Computed values

crystal; symmetry; method; mean bond length at the Ca site for 2-fold coordination [Å]
SrCa₅SnGeO₂; Amm2, no. 38; PBEsol; 2.368